Computed values

At the r²SCAN+U level, spinel Rh2MnO4 shows a maximum on-site magnetic moment of 4.04 μB, a μ_0M_s of 0.00 T and a ferromagnetic stabilization energy relative to the lowest competing magnetic order of -10 meV per magnetic atom. At the r2SCAN level, BaPdGe3 (space group I4mm) shows a heat of formation of -0.59 eV atom⁻¹.